HSE run on arsenic oxychloride (P2_1/c) finished: calculated band-gap energy = 3.5 eV
HSE run on AgIn2Po3I (Cm) finished: calculated band-gap energy = 0.6 eV
HSE run on Np3 O12 Rb2 Zr1 (R-3m) finished: calculated band-gap energy = 3.5 eV
r²SCAN run on La8Cu2In (C2/m) finished: calculated band-gap energy = 0.0 eV
r²SCAN run on Li1 O6 U1 V1 (P-1) finished: calculated band-gap energy = 2.5 eV
HSE run on C8H12N2O3 (P21) finished: calculated band-gap energy = 6.1 eV
HSE run on Mn4PdS8 (C2/m) finished: calculated band-gap energy = 0.0 eV
HSE run on Br4 Cs2 F2 Hf1 (I4/mmm) finished: calculated band-gap energy = 4.5 eV
HSE run on B2 O6 Tm1 Yb2 (C2/m) (remark: 4f levels left out) finished: calculated band-gap energy = 0.8 eV
HSE run on C10H6Cl6CoN2 (P-4b2) finished: calculated band-gap energy = 4.0 eV
r²SCAN+rVV10 run on Br6 K1 Np1 Rb1 (P-31c) finished: calculated band-gap energy = 1.7 eV
HSE run on Pd3PtAs2 (Cmc21) finished: calculated band-gap energy = 0.0 eV
HSE run on F2 La1 Nd1 S2 (P4mm) (remark: 4f levels left out) finished: calculated band-gap energy = 2.3 eV
HSE run on BaCaZr2O6 (Cmmm) finished: calculated band-gap energy = 4.7 eV
r²SCAN+rVV10 run on Ba1 Te6 (P2_1/m) finished: calculated band-gap energy = 0.0 eV
HSE run on Y-124 (Y124) finished: calculated band-gap energy = 0.0 eV
HSE run on Nd3 O7 Ru1 (Amm2) (remark: 4f levels left out) finished: calculated band-gap energy = 2.5 eV
HSE run on Al2 Cl8 Cs1 Tl1 (R-3) finished: calculated band-gap energy = 5.9 eV
r²SCAN run on Ca3 K2 O10 Si3 (P-1) finished: calculated band-gap energy = 4.8 eV
HSE run on Rb4CaCl6 (R-3c) finished: calculated band-gap energy = 6.5 eV
r²SCAN run on Ca2 Cu1 Pt2 (C2/c) finished: calculated band-gap energy = 0.0 eV
r²SCAN run on As3 Co4 P1 (Pm) finished: calculated band-gap energy = 0.0 eV
r²SCAN+U run on Co1 Np1 O5 Sr1 (C2/c) finished: calculated band-gap energy = 1.6 eV
HSE run on C20H14ClNO3 (P-1) finished: calculated band-gap energy = 3.4 eV